DFT results

## OH-terminated m-HfO$_2$(001) (7.6 bridging OH nm⁻²), C atom (in C8H26N4Zr; bonded to 3 H and N; one of 8 alike) of reacted Zr(NMe2)4 (turned into C8H26N4Zr (with H2 from the slab, on O)), adsorption density 0.95 nm⁻²
PBEsol ΔSCF on r²SCAN+rVV10 geometries results
remark: its lab check passed, but had no case like this; other products may be lower
core-level C 1s binding energy (from the vacuum level of the adsorbate-free surface, calibrated to one measured line): 291.17 eV

## diffusion of the substitutional Cu–Al-vacancy pair along the Σ3 (112)[1$\bar{1}$0] STGB of CsCl-type IrAl
DFT-r2SCAN results
remark: not checked against measurements
segregation energy from the same defect in bulk IrAl (negative if bound): 0.53 eV

## amorphous indium gallium zinc oxide with an atomic ratio of In:Ga:Zn = 4:1:1, O atom (neighbours Ga at 1.91 Å (which has 3 O), In at 2.20 Å (6 O), In at 2.22 Å (5 O), In at 2.31 Å (6 O); 2.61 Å from the defect) at an O vacancy with one H 3.5 Å away (charge -1; as H on metal; the missing O was bonded to 2 In and 1 Ga; the metals nearest to the vacant site are In at 1.7 Å, In at 1.8 Å, In at 2.1 Å, In at 3.0 Å and In at 3.6 Å)
LAK ΔSCF on r²SCAN geometries results
remark: not checked against measurements; a learned potential made the glass; it may ionize in a larger cell; metals trap two of the electrons, and in HSE06 such forms are almost never as stable as charge +1; without the cell's charged background, about 0.2 eV higher per unit of positive charge
core-level O 1s binding-energy shift (relative to its element's mean in the defect-free film): 0.13 eV

## β-Si$_3$N$_4$(0001) with 6.0 NH$_2$/nm² and 6.0 NH/nm², band of the skeletal bend at CH bonded to two C and Ru (mixed with the bend of CH bonded to two C and Ru; skeletal bend at Ru bonded to five C and N; the higher in wavenumber of 2 such; 2 modes per cell) at the reacting site after the step N-H* + RuCp2 → N-Ru(C5H5)* + CpH, supercell cross-section 1.5 nm²
DFT-PBEsol results
remark: not checked against measurements; the product may have lower forms; rough, from few k-points
infrared intensity (per cell, summed over both in-plane directions): 15 km/mol

## Ru(acac)3* → Ru(CH$_3$C(O)CHC(CH$_2$)O)(acac)2* + H* step on ruthenium (10$\bar{1}$5) bearing 1.2 adsorbed acetylacetonate per nm², 1.69 nm² cell, acac: acetylacetonate
rev-vdW-DF2 results
C-H distance in the transition state (breaking bond): 1.48 Å
magnitude of the transition state's imaginary frequency (rigid slab): 995 cm-1
net Bader charge on the adsorbate in the transition state: -1.41 e
zero-point correction to the forward barrier: -0.14 eV

## chlorinated rutile TiO2(110), with 2.6 terminal Cl and 2.6 bridging Cl per nm², surface Ti atom (bonded to 5 O, and to S of the adsorbate; 2.6 Å below the adsorbate-free surface's top heavy atom) beside intact adsorbed EtSH, adsorption density 0.87 nm⁻²
r²SCAN ΔSCF on r²SCAN+rVV10 geometries results
remark: its lab check passed, but had no case like this; the substrate's Ti line converged slowly; less sure, as electrons probably drifted into a level that the hole pulls down; less sure for a transition metal in a compound
core-level Ti 2p3/2 binding-energy shift (relative to the substrate's own line): -0.12 eV
final-state (screening) part of the Ti 2p3/2 shift (relative to the substrate's own line): -0.02 eV

## a-SiO$_2$ (normal density, bond-switching model), one NO molecule, at the migration bottleneck of one glass model, centred 2.48 Å from the nearest atom before gas insertion, tightest contact 2.63 Å from guest O to host O
r²SCAN on r²SCAN+rVV10 geometries results
remark: not checked against measurements; the glass is a bond-switching model; the search can miss sites where the gas takes an electron or reacts
barrier to permeation (highest point of the easiest path through the glass, relative to the free gas): 0.26 eV
barrier to diffusion (highest point of the easiest path through the glass, relative to the lowest site): 0.40 eV

## decomposition of CH$_2$CN* into CHCN* and H* over Ni/Si-terminated NiSi(010) (lattice constants ordered b < a < c)
r²SCAN+rVV10//rev-vdW-DF2 results
remark: the same calculation in rev-vdW-DF2 missed its lab check
activation barrier from the adsorbed reactant: 1.24 eV

## a-Ga-Zn-O (cation ratio Ga:Zn = 1:1), O atom (neighbours Ga at 1.83 Å (which has 4 O), Zn at 1.97 Å (4 O), Zn at 2.07 Å (4 O), Zn at 2.31 Å (4 O)), defect-free quenched configuration #3, spectral broadening 1 eV, measured ZnO peak used as the energy calibration standard
LAK with a full core hole on r²SCAN geometries results
remark: not checked against measurements; a learned potential made the glass
peak cross-section of the O K-edge absorption (1st of 2 peaks): 0.78 Mb
peak cross-section of the O K-edge absorption (2nd of 2 peaks): 1.24 Mb

## CaSi (space group #63), complex formed by an O interstitial defect and a vacant Ca site, in a hole beside the vacant site
RPBE + defect scattering theory results
remark: not checked against measurements
residual resistivity in the dilute limit (averaged over directions): 55.7 μΩ cm per at.%

## bare (111)-oriented copper surface, surface Cu atom (bonded to 9 Cu, and to O of the adsorbate; 0.1 Å above the adsorbate-free surface's top heavy atom) beside intact adsorbed SiMe3(OH), adsorption density 1.14 nm⁻²
r²SCAN ΔSCF on r²SCAN+rVV10 geometries results
remark: its lab check passed, but had no case like this
core-level Cu 2p3/2 binding energy (from the Fermi level, calibrated to one measured line): 932.42 eV
core-level Cu 2p3/2 binding-energy shift (relative to the substrate's own line): -0.38 eV
initial-state part of the Cu 2p3/2 shift (relative to the substrate's own line): -0.40 eV
final-state (screening) part of the Cu 2p3/2 shift (relative to the substrate's own line): 0.02 eV

## O vacancy with 2 N in place of 2 O beside it near the interface of orthorhombic Hf0.5Zr0.5O2(100) on amorphous SiO2, depth into orthorhombic Hf$_{0.5}$Zr$_{0.5}$O$_2$ from interface 1: 0.7 Å
DFT-HSE06 results
remark: one site in one model; involves a charge at which two N have bonded as N2 or its anion; the defect moves or rebonds away from this site
net spin moment (charge state +3): 1 μB
largest Hirshfeld spin of one atom, on N (charge state +3): 0.40 μB

## a-In-Ga-O (cation ratio In:Ga = 3:1), O atom (bonded to 3 In and 1 Ga at 1.85 to 2.60 Å), defect-free, melt-quenched sample 5
DFT-r2SCAN results
remark: such values missed their lab check; a learned potential made the glass
quadrupole coupling C_Q of ¹⁷O: 3.85 MHz
field-gradient asymmetry η: 0.12

## C-type Y$_2$O$_3$, substitutional Sb impurity at the Y site, charge -3, spin 1/2, on the Y site with 6 O at a mean 2.28 Å, about C2 symmetry, nucleus: Y with 6 O at 2.15 to 2.36 Å, 3.67 Å from the atom with the most spin, mean of 2 alike
r²SCAN on HSE06 geometries results
remark: this charge is never the stable one; the isotropic part lacks core polarization
isotropic ⁸⁹Y hyperfine coupling a: -3.23 MHz
axial ⁸⁹Y hyperfine coupling b (A∥ = a + 2b): -0.91 MHz

## gas-phase reaction MoCl6 + NH3 → MoCl5(NH2) + HCl
transition-state theory on ωB97M(2)//PBE0-D3(BJ) results
remark: not checked against measurements; the barrier from the reactants' complex may be much higher
log10 of the rate per molecule in s⁻¹ under 100 Pa of the co-reactant (300 °C): -2.1
log10 of the rate per molecule in s⁻¹ under 100 Pa of the co-reactant (400 °C): -1.3

## wurtzite AlN (space group P63mc), Tc on Al's site, net spin 2 μB at charge +2 and 1 μB at charge +1
DFT-HSE06 results
remark: such values missed their lab check
emission width at 0 K (electron capture at charge +2): 0.48 eV
emission width at 0 K (hole capture at charge +1): 0.48 eV